Computed values

r2SCAN+rVV10 predicts that the ligand transfer F* + Si(CH3)3(NMe2) → NMe2* + SiF(CH3)3, which hands NMe2 to the added Zr atom (originally bonded to 6 F) on β-ZrF₄(100) with one added ZrF₄ unit (periodic surface cell, 1.54 nm² in area) has an equilibrium length of the newly formed N-Zr bond in the optimized product structure of 1.99 Å.